Simulation summary

low-density a-InGaZnO4 (ρ = 5.53 g/cm³), O atom (bonded to 2 In and 1 Ga at 1.82 to 2.18 Å), defect-free, quenched sample 4 by r2SCAN meta-GGA (remark: such values missed their lab check; a learned potential made the glass) => ¹⁷O quadrupole coupling constant (C_Q) 3.99 MHz, η_Q 0.70